Simulation summary

Compound; Symmetry; Case; Method; Calculated min. direct gap [eV]
H3CdSI3; P1; -; HISS; 3.656
Cs2In2As2S; -; (110) surface slab, thickness t ≈ 12 Å (ordered-cell indices), Tl substitution at the outermost Cs sites; SCAN+rVV10; 1.562